First-principles data

| Formula | Symmetry | Case | Functional | Remark | Result |
|---|---|---|---|---|---|
| FeCoSn₄ | I422 | neutral Sn-on-Fe antisite (Sn_Fe), 24-site supercell | HSE06 | - | mean density of states in a window of roughly ±0.4 eV centred on EF 0.324 states/eV per atom; spin polarisation of the electronic states near the Fermi level 4.01 %; largest local spin magnetic moment μ_spin 2.925 μ_B |
| CrCoP | Pnma | Se substituting for P, 1 in 8 | PBEsol | - | mean density of states in a window of roughly ±0.4 eV centred on EF 0.968 states/eV per atom; spin polarisation of the electronic states near the Fermi level 31.90 %; net magnetic moment of the simulation cell (spin only) 15.02 μ_B; largest local spin magnetic moment μ_spin 1.679 μ_B |
| TaRu₂Ge(1 0 0) surface | I4/mmm | film 10.3 angstroms in thickness | PBEsol | - | mean density of states in a window of roughly ±0.2 eV centred on EF 0.748 states/eV per atom |
| NiAs-type AlAs | - | Hf at the Al position (Hf_Al), site fraction 1/18 | r2SCAN | - | substitution energy -1.48 eV |
| FeCoNi₃ | Cm | - | r2SCAN | - | mass per unit volume 8.916 g/cm³; ⟨dNN⟩ 2.443 Å; lattice parameter a 7.771 Å; unit-cell parameter b 3.526 Å; c 5.493 Å; conventional unit cell angle β 134.0 degrees |
| ZrCuAl(11-20) surface | P-6m2 | film 4.2 angstroms in thickness | PBEsol | - | specific surface energy 1.91 J/m² |
| CoPt₂O₆ | P-31m | - | PET-OMat-S (machine-learned potential) | - | average volume per atom 11.1 A^3/atom |
| Pt₅NiGeSi₂ | C2 | neutral Si-on-Ge antisite (Si_Ge), 36-atom supercell, referenced to the pure elements | r²SCAN+SOC | doubtful: it includes the strain energy of another functional's geometry | defect formation enthalpy ΔHf -0.87 eV |
| CuCdHgAlS4 | I-4 | - | r2SCAN | - | bulk modulus K 72 GPa |
| RbTlCdSe₂ | C2/m | Cl at the Se position (Cl_Se) (3-fold site), site fraction 1/12 | r2SCAN | - | substitution energy 0.11 eV |
| K₃OBr | P4/mbm | - | HSE06 | - | theoretical electronic band gap 2.14 eV |
| Zr₂NbAg | - | (110) film, approximately 7 Å thick, with Au on the outermost Ag sites | HSE12s | - | WF 4.19 eV |
| Zn₃Ta₂O₈ | C2/c | Bi at the Zn position (Bi_Zn) (site 1 of 2), site fraction 1/6 | MGGAC | - | net magnetic moment of the simulation cell (spin only) 0.998 μ_B; largest local spin magnetic moment μ_spin 0.372 μ_B |
| MoRh3Zn2 | P4/mmm | (110) surface, 8.0 Å film | PET-OMAD-S (machine-learned potential) | - | specific surface energy 2.16 J/m² |
| Cd₃Hg₃Se₂Te₄ | P1 | As at the Te position (As_Te) (4-fold site), site fraction 1/8 | PET-OMAD-S (machine-learned potential) | - | substitution energy 0.91 eV |
| A-type Pu₂O₃(10-11) surface | - | film 8.5 angstroms in thickness | vdW-DF2 | doubtful | theoretical electronic band gap 0.00 eV |
| laitakarite (Bi₄Se₃) | - | Na at the Bi position (Na_Bi) (6-fold site), site fraction 1/16 | r²SCAN+D3(BJ) | - | substitution energy -1.49 eV |
| Pd₅Cu₂Sb(1 0 0) surface | I4/mmm | film 10.1 angstroms in thickness | r2SCAN | - | mean density of states in a window of roughly ±0.2 eV centred on EF 0.414 states/eV per atom |
| Ti₂GeSi₃(1 1 0) surface | Pmm2 | film 4.5 angstroms in thickness | r2SCAN | - | WF 3.93 eV |
| CaSc₂O₄ | I4₁/amd | P at the O position (P_O), site fraction 1/16 | TASK | - | theoretical largest gap near EF 1.981 eV; theoretical E_gap (HOMO-LUMO) 0.559 eV |
| Sc₃MnAl₃Si₂ | P31m | - | LDA | not the ground state | mean density of states in a window of roughly ±0.4 eV centred on EF 0.544 states/eV per atom; spin polarisation of the electronic states near the Fermi level -43.04 %; largest local spin magnetic moment μ_spin 2.172 μ_B |
| NaLiSn₂Br₆ | R3 | Bi at the Sn position (Bi_Sn) (site 1 of 2), site fraction 1/6 | HSE06 | doubtful: the run may have ended in a false, metastable or unconverged electronic or spin state | theoretical largest gap near EF 2.013 eV; theoretical E_gap (HOMO-LUMO) 0.475 eV |
| In₂GeTe₆ | C2/c | - | N12-SX | - | theoretical electronic band gap 1.12 eV |
| NaBa3RuO6 | R-3c | Fe substituting for Ru, 1 in 4 | r2SCAN | not the ground state | net magnetic moment of the simulation cell (spin only) 12 μ_B |
| H2Cd2O3 | P-3m1 | sheet, 2 layers | HISS | - | conduction band minimum below the vacuum level 1.91 eV |
| La₅CuBi₃ | P6₃/mcm | Co at the Cu position (Co_Cu), site fraction 1/4 | BLYP | doubtful: it includes the strain energy of another functional's geometry | substitution energy 0.15 eV |
| CrFe₃Sb₄(10-10) surface | P-3m1 | film 6.8 angstroms in thickness | r2SCAN | doubtful | WF 4.69 eV |
| Nb₃Mo₃PtAl | R3 | Pb at the Al position (Pb_Al), site fraction 1/4 | rev-vdW-DF2 | doubtful: it includes the strain energy of another functional's geometry | substitution energy 2.35 eV |
| AgNO₃(0 0 1) surface | P2₁2₁2 | film 15.3 angstroms in thickness | r2SCAN | - | specific surface energy 0.29 J/m² |
| Ni₄Cu₅(1 0 0) surface | I4/mmm | film 11.2 angstroms in thickness | PBEsol | - | mean density of states in a window of roughly ±0.2 eV centred on EF 1.112 states/eV per atom; spin polarisation of the electronic states near the Fermi level -49.59 %; largest local spin magnetic moment μ_spin 0.605 μ_B |
| Sc₄MoAl₃ | I4/mmm | - | PBEsol | - | c44 79.72 GPa; Voigt-Reuss-Hill Poisson ratio ν_VRH 0.259 |
| HfNi₆Sn | P4/mmm | Bi at the Sn position (Bi_Sn), site fraction 1/4 | r²SCAN+SOC | doubtful: the average over energy may be far from the value at the Fermi level itself, and can even change the other way | mean density of states in a window of roughly ±0.4 eV centred on EF 0.490 states/eV per atom |